First-principles data

When trigonal SrCdZnAs2 [#156] is calculated with PET-OMAD-S (machine-learned potential), the cell volume per atom is 23.6 Å^3/atom.
When the (110) surface of Mo2Cr [I4/mmm] (8.7 Å film) is calculated with DFT (r2SCAN) (remark: doubtful), the electronic DOS in a window of about ±0.2 eV centered on the Fermi energy is 0.964 states/eV per atom.
When selenium substituting for phosphorus (site 2 of 4) in rhombohedral InGa3P4 [#160] (1 in every 16 substituted) is calculated with PET-OMat-S (machine-learned potential), the substitution energy is -0.02 eV.
We ran MACE-MPA-0 (machine-learned potential) on a neutral vacant germanium site (site 4 of 6) in rhombohedral SnGe6Si3 [#160] (30-atom supercell, referenced to the pure elements) and found that its defect formation energy is 2.28 eV.